DFT (PBE) predicts that orthorhombic tungsten vanadium oxide (WVO₄) (space group Cmmm, orthorhombic) (without spin polarization) has a lattice constant a of 6.694 Å, a lattice constant b of 6.849 Å, a lattice constant c of 2.770 Å, a density of 7.813 g/cm³ and a mean distance to the nearest neighbour of 1.955 Å. DFT (PBE) predicts that monoclinic Ru-Co-Ni-Pt compound Ru₂Co₄NiPt (space group P2/m, monoclinic) (+3% (010) biaxial strain, out-of-plane dimension fixed) has a magnetic moment of 1.1 μB/atom. LAK gives rhombohedral V₂CO (space group R-3m, rhombohedral) ((0001) in-plane biaxial strain of -4.5%) a density of states within about 0.2 eV of the Fermi level of 0.563 states/eV per atom and a mean Fermi velocity of 3.799 10⁵ m/s. AM05 gives orthorhombic gallium aluminum arsenide (GaAlAs₂) (space group Pmc2₁, orthorhombic) a hole mass (harmonic mean over directions) of 0.195 m_e. DFT (r2SCAN) gives orthorhombic CsRbSiBrI₅ (space group Imm2, orthorhombic) ((001) in-plane biaxial strain of +2.4%) a volume of 42 Å³/atom. DFT (PBEsol) predicts that trigonal Ru₂Pd₅Ge₂Si₂ (space group P3m1, trigonal) has a formation energy of -0.4 eV/atom. DFT (PBEsol) gives trigonal hafnium molybdenum nitride (HfMoN₂) (space group P3m1, trigonal) a density of states within about 0.4 eV of the Fermi level of 0.364 states/eV per atom. DFT (PBE) gives orthorhombic cadmium zinc selenide (CdZn₃Se₄) (space group Pmm2, orthorhombic) (+3.6% (100) biaxial strain, out-of-plane dimension fixed) an electron effective mass of 0.06 m_e. DFT (r2SCAN) predicts that orthorhombic ZrGeO₄ (space group Cmmm, orthorhombic) has a hole mass (harmonic mean over directions) of 1.719 m_e. optB88-vdW predicts that tetragonal Li₂PbNAs (space group P4/mmm, tetragonal) ((001) in-plane biaxial strain of -0.5%) has a density of states within about 0.2 eV of the Fermi level of 0.638 states/eV per atom, an energy relative to the unstrained cell of 0.400 meV/atom and a mean in-plane stress, positive in tension of -0.751 GPa. PET-MAD-S 1.6 (machine-learned potential) gives rhombohedral Sr₂OS (space group R-3m, rhombohedral) a volume of 22 Å³/atom. AM05 predicts that tetragonal hafnium zirconium oxide (HfZr₃O₈) (space group P-4m2, tetragonal) (remark: doubtful) has a hole mass (harmonic mean over directions) of 1.221 m_e. MACE-MPA-0 (machine-learned potential) predicts that HfZrO4 (space group R-3m) has a volume of 11 Å³/atom. DFT (PBEsol) gives trigonal In₂Al₄NSb₅ (space group P3m1, trigonal) (P = 3 GPa) a lattice constant a of 4.176 Å, a lattice constant c of 20.82 Å, a density of 5.074 g/cm³, a mean distance to the nearest neighbour of 2.479 Å, a shortest distance from Al to its first shell of neighbours of 1.843 Å and a longest distance from Al to its first shell of neighbours of 2.634 Å. Experimentally, unstrained AlN (P63mc) has a density of 3.3 g/cm³ (ceramic, 99% purity). Experimentally, unstrained AlN (wurtzite, P63mc) has a = 3.112 Å. DFT (PBEsol) gives w-AlN ((0001) in-plane biaxial strain of +0.75%) a lattice constant a of 3.138 Å, a lattice constant c of 4.966 Å, a density of 3.214 g/cm³, a mean distance to the nearest neighbour of 1.901 Å, a shortest distance from N to its first shell of neighbours of 1.901 Å and a longest distance from N to its first shell of neighbours of 1.907 Å. DFT (PBEsol) predicts that defect chalcopyrite ZnIn₂Se₄ ((001) in-plane biaxial strain of -1%) has an energy relative to the unstrained cell of 0.894 meV/atom and a mean in-plane stress, positive in tension of -0.535 GPa.